Computed values

[HSE06 on r2SCAN geometries] low-density amorphous InGaZnO₄ (4.75 g/cm³), Ga atom (with a share of the trapped electrons; neighbours O at 1.89, 1.93 and 1.94 Å; nearest metal Zn at 2.82 Å; 1.9 Å from the defect) at an O vacancy (charge 0; the missing O was bonded to 2 In, 1 Ga and 1 Zn; nearest metals Zn at 1.8 Å, Ga at 1.9 Å, In at 2.6 Å, In at 2.6 Å and Ga at 3.3 Å) (remark: such values missed their lab check; a learned potential made the glass; the sign means little, as η is near 1): ⁷¹Ga quadrupolar coupling constant C_Q = -13.3 MHz, asymmetry parameter of the nuclear quadrupole interaction = 1
[RPA+rSE@PBEsol//r2SCAN+rVV10] AlMe3 adsorbed on α-cristobalite SiO2(101) with 4.9 Cl per nm², coverage 0.61 per nm², intact (remark: not checked against measurements; counts from the monomer, though the vapour can be largely dimers; at best metastable, as a reacted form is lower in r2SCAN+rVV10): adsorption energy (negative if bound) = -0.40 eV